reduced-density amorphous InGaZnO4 (ρ = 5.53 g cm⁻³), metal atom (of those within 4 Å) whose 1s level changes most at an O vacancy (charge +2); LAK on r²SCAN geometries (remark: such values missed their lab check; a learned potential made the glass; some sites include a lasting rearrangement of the glass); largest magnitude of the ⁷¹Ga quadrupole coupling constant C_Q over 10 sites where the metal is Ga 64.5 MHz; 1σ spread in the absolute ⁷¹Ga quadrupole coupling constant C_Q across 10 sites where the atom is Ga 18.1 MHz